Simulation summary

TiI4 adsorbed on bare Cu(111), coverage 1.14 per nm², intact | r2SCAN+rVV10 (remark: this method missed its lab check) | adsorption energy (negative if bound): -3.12 eV
hexagonal BN, Ni_B | DD-RSH-CAM | distance from the Ni atom to its nearest neighbour, N (charge -1): 1.85 Å | displacement of the Ni atom from the lattice site (charge -1): 1.02 Å | distance from the Ni atom to its nearest neighbour, N (charge -2): 1.91 Å | displacement of the Ni atom from the lattice site (charge -2): 1.09 Å
InAs (F-43m) with Se on 3.12% of the As sites (5.6×10²⁰ cm⁻³), periodic array of neutral dopants, at the undoped r2SCAN+rVV10 lattice, no spin-orbit coupling | TASK on r2SCAN geometries (remark: not checked against measurements) | Fermi level above the conduction band edge (undoped host with as many electrons in rigid bands): 1.256 eV | density of states at the Fermi level (undoped host with as many electrons in rigid bands): 3.1e+21 per eV per cm³
surface reaction cyclo[CH2CH2CH2CH2CHCH](ads) → cyclo[CH2CH2CH2CHCHCH](ads) + H(ads) on Ru(0001) | harmonic transition-state theory on RPBE//rev-vdW-DF2 | log10 of the forward rate constant in s⁻¹ (200 °C): 11.5 | log10 of the forward rate constant in s⁻¹ (300 °C): 11.8 | log10 of the forward rate constant in s⁻¹ (400 °C): 12.0 | log10 of the backward rate constant in s⁻¹ (300 °C, per site at unit coverages): 7.0 | log10 of the reaction probability per collision from the gas (300 °C): -6.2
(101)-oriented α-cristobalite SiO2 with a single-silanol surface concentration of 4.9 × 10¹⁴ cm⁻², C atom (in C9H23Al2O2; bonded to H, O and 2 C; one of 2 alike) of the adsorbed product of the step O-SiMe3* + [AlMe2(OiPr)]2 → O-Al2Me3(OiPr)2* + SiMe4 (earlier: SiMe3(NMe2) binds at O-H and loses NMe2 as HNMe2), areal coverage of 0.61 per square nanometer | r2SCAN ΔSCF on r2SCAN+rVV10 geometries (remark: not checked against measurements; the product may have lower forms) | core-level C 1s binding-energy shift (relative to C bonded to H, O and 2 C in gaseous [AlMe2(OiPr)]2): -0.22 eV | initial-state part of the C 1s shift (relative to C bonded to H, O and 2 C in gaseous [AlMe2(OiPr)]2): 0.35 eV | final-state (screening) part of the C 1s shift (relative to C bonded to H, O and 2 C in gaseous [AlMe2(OiPr)]2): -0.57 eV
β-Si3N4(0001) terminated with 6.0 NH2 and 6.0 NH groups per nm², reaction N-H* + WCl5 → N-WCl4* + HCl (first ligand exchange), slab model with a 1.50 nm² lateral cell | rev-vdW-DF2//r2SCAN+rVV10 (remark: r2SCAN+rVV10 missed its lab check on barriers; a lower path may exist; includes a rearrangement after desorption) | overall barrier (largest rise from any state to a later one, desorption included): 0.54 eV
amorphous Al2O3 with 7.2 OH/nm², reaction O-H* + SiCl4 → O-SiCl3* + HCl, 1.11 nm² of surface per supercell | HSE06-D3(BJ)//r2SCAN+rVV10 (remark: r2SCAN+rVV10 missed its lab check on barriers; a higher saddle may lie on the way; one patch of a glass that a learned potential made; other bonds change too; the slab has a lower form) | transition-state energy (relative to the separated reactants): -0.85 eV
Ga2O3 with an amorphous structure, Ga atom (neighbours O at 1.87, 1.90, 1.91 and 1.94 Å; nearest metal Ga at 2.69 Å; 1.67 Å from the defect) at an O vacancy (charge +1; the missing O was bonded to 2 Ga; nearest metals Ga at 1.7 Å, Ga at 1.9 Å, Ga at 3.0 Å, Ga at 3.5 Å and Ga at 3.6 Å) | HSE06 on r2SCAN geometries (remark: a learned potential made the glass; this form is never the stable one in HSE06) | net s spin on the atom (in its PAW sphere): 0.007 electrons | net p spin on the atom (in its PAW sphere): 0.019 electrons | net d spin on the atom (in its PAW sphere): 0.010 electrons
amorphous InGaZnO4 of low density (5.24 g/cm³), O atom (bonded to 2 In and 1 Ga; 3.09 Å from the defect) at an O vacancy (charge 0; the missing O was bonded to 2 In and 1 Ga; nearest metals In at 2.4 Å, In at 2.5 Å, Ga at 3.1 Å, Ga at 3.4 Å and In at 3.5 Å) | LAK on r2SCAN geometries (remark: such values missed their lab check; a learned potential made the glass) | quadrupole coupling C_Q of ¹⁷O: 4.55 MHz
monoclinic HfO2 (space group P21/c), Ti on Hf's site, charge -1, spin 1/2, about C1 symmetry, nucleus: Ti with 7 O at 2.03 to 2.32 Å, part of the defect and with the most spin | DD-PBE0 on HSE06 geometries (remark: not checked against measurements) | quadrupole coupling eQVzz/h of ⁴⁷Ti: 63.1 MHz
S-covered Al(111) at a coverage of 14.5 S atoms/nm², starting from the clean surface, periodic surface cell, 0.83 nm² in area | r2SCAN+rVV10 (remark: a rebuilt layer, which a real surface needn't reach; from a provisional projection) | mean ICOHP of the intact back bonds to Al before the modification (surface Al bonded to 1 S of the added atoms): -1.84 eV | mean ICOHP of the intact back bonds to Al after the modification (surface Al bonded to 1 S of the added atoms): -2.26 eV
GaP (space group F-43m), cleavage along the (110) plane, cleavage across an interplanar gap of 1.93 Å, exposing Ga and P atoms on each side | r2SCAN meta-GGA | rigid separation energy (at a rigid opening of 0.15 Å): 0.084 J/m² | rigid separation energy (at a rigid opening of 0.3 Å): 0.284 J/m² | rigid separation energy (at a rigid opening of 0.45 Å): 0.549 J/m² | rigid separation energy (at a rigid opening of 0.6 Å): 0.842 J/m² | rigid separation energy (at a rigid opening of 0.8 Å): 1.235 J/m² | rigid separation energy (at a rigid opening of 1.05 Å): 1.679 J/m²
gas-phase dissociation SiBr(OMe)3 → SiBr(OMe)2 + OCH3 | PBE0-D3(BJ)//ωB97X-D3(BJ) (remark: not checked against measurements) | bond dissociation energy at 0 K: 4.87 eV
hydroxylated monoclinic ZrO2(-111), with 4.5 bridging OH per nm², carrying the product of MoCl5 → MoCl4* + Cl*, reaction MoCl4* + H2 → MoHCl3* + HCl, 1.33 nm² cell | HSE06-D3(BJ)//r2SCAN+rVV10 (remark: not checked against measurements; an unconfirmed saddle; the precursor's own reaction is doubtful; the reference surface relaxed to a lower form) | activation barrier (from the adsorbed state): 1.59 eV | transition-state energy (relative to the separated reactants): 1.43 eV
In0.25Ga0.75N (0001) face covered with adsorbed hydrogen, reaction Mg(C5H5)2(g) + H* → MgC5H5* + C5H6(g) (exchange with a surface group; the molecule's C atom bonds to the surface group's H atom, and the rest of the molecule stays on the surface) at a surface Ga atom, 0.75 ML H coverage, 1.11 nm² surface cell | RPBE//r2SCAN+rVV10 (remark: not checked against measurements; one random arrangement of the alloy) | adsorption energy before reaction (negative if bound): 0.27 eV | reaction energy (from the separated reactants to the separated products): 0.89 eV | reaction energy (from the separated reactants to the adsorbed products, before desorption): 1.23 eV | desorption energy of the gaseous product: -0.34 eV
AlN (000-1) face covered with adsorbed hydrogen, reaction Mg(C5H5)2(g) + H* → MgC5H5* + C5H6(g) (exchange with a surface group; the molecule's C atom bonds to the surface group's H atom, and the rest of the molecule stays on the surface) at a surface N atom, 0.75 ML H coverage, 1.00 nm² surface cell | rev-vdW-DF2//r2SCAN+rVV10 (remark: not checked against measurements) | adsorption energy before reaction (negative if bound): -0.68 eV | reaction energy (from the separated reactants to the separated products): -0.07 eV | reaction energy (from the separated reactants to the adsorbed products, before desorption): 0.36 eV